crystal  theory  remark  activation barrier relative to the adsorbed reactant [eV]
the reaction SiI2* → SiI* + I* on Si-terminated TiSi(210) (axes b < c < a)  optB88-vdW//rev-vdW-DF2  the same calculation in rev-vdW-DF2 missed its lab check; a bond is so stretched that an adsorbate may be little more than its pieces; the top lies below the separated reactants or products  0.07
surface reaction CHCHCCHCHC_ads → CCHCHCCHC_ads + H_ads on single-crystal Ru(10-11)  r2SCAN+rVV10//rev-vdW-DF2  the same calculation in rev-vdW-DF2 missed its lab check  0.44
surface reaction CF2_ads → CF_ads + F_ads on single-crystal Ir(111)  rev-vdW-DF2  this method missed its lab check  0.34
cleavage of adsorbed TiNCl into adsorbed TiCl and one N adatom on the (N,Ti)-terminated (100) face of TiN  optB88-vdW//rev-vdW-DF2  the same calculation in rev-vdW-DF2 missed its lab check  3.39